Simulation summary

Crystal & Space group & Theory & Remark & E$_{mix}$ (ref. HgZn$_4$Se$_4$Te and HgZn$_4$S$_4$Te, both R3m) [meV atom⁻¹] \\
\hline
Zn$_4$HgSe$_3$STe & Pm, no. 6 & hybrid DFT (HSE06) & doubtful: it includes the strain energy of another functional's geometry & 6.122 \\